Computed values

W$_5$MoO$_{12}$ (space group P2$_1$2$_1$2$_1$) / r2SCAN+U / net magnetic moment μ 0.00 μB per atom
TlBiTiSnO6 (space group R3m) / r²SCAN / net magnetic moment μ 0.00 μB per atom